Simulation summary

## Ge-I, Co$_\text{Ge}$ center, at the measured lattice, charge -1, spin 1, about C3v symmetry, nucleus: Ge with 4 Ge at 2.44 to 2.46 Å, 3.99 Å from the atom with the most spin, mean of 3 alike
DD-PBE0 on HSE06 geometries results
remark: a mean over unlike nuclei or directions; sensitive to the k-mesh; the isotropic part lacks core polarization
isotropic hyperfine coupling A$_{iso}$ of the ⁷³Ge nucleus: -1.85 MHz
⁷³Ge dipolar hyperfine constant T (A∥ = a$_{iso}$ + 2T): 0.23 MHz